DFT results

crystal  measured  theory  hole mass (harmonic mean over directions) [m_e]
greenockite (cadmium sulphide)  hole mass 0.8 m_e (density-of-states)  PBE+D3(BJ)  0.327